First-principles data

r2SCAN+rVV10 gives HgKLiSe2 (C2/m) a minimum Li–Se interatomic distance of 2.54 Å, a minimum Hg–Se interatomic distance of 2.60 Å and a minimum K–Se interatomic distance of 3.24 Å. r2SCAN+rVV10 predicts that C18H18Cl2N2O2 (P-1) has a minimum H–O interatomic distance of 1.00 Å, a minimum H–N interatomic distance of 1.01 Å, a minimum C–H interatomic distance of 1.08 Å, a minimum C–O interatomic distance of 1.35 Å, a first-neighbor distance r(C–C) of 1.39 Å and a minimum C–Cl interatomic distance of 1.74 Å.